Calculated properties

HfCrPt<sub>4</sub> (space group Pmmm), on the lattice of HfMoPt4 by r2SCAN -> density of states within about 0.2 eV of the Fermi level 0.723 states/eV per atom, spin polarisation near the Fermi level 39.54 %, largest spin moment on one atom 3.127 μB
Cs2WO4 (space group I-42m) by r2SCAN -> mean electron mass 0.63 m_e
ZnCrP<sub>2</sub>O<sub>7</sub> (space group P1) by SevenNet-l3i5 (machine-learned potential) (remark: without LO-TO splitting) -> top optical phonon 1125 cm-1
SrPbMgO<sub>2</sub>ICl (space group Cm) by MACE-MPA-0 (machine-learned potential) (remark: without LO-TO splitting) -> top optical phonon 600 cm-1